Simulation summary

C4CuN3 (C2/c); r²SCAN; optical dielectric constant 3.83
Hf2LaS6Tl (Pmc21); r²SCAN; optical dielectric constant 8.63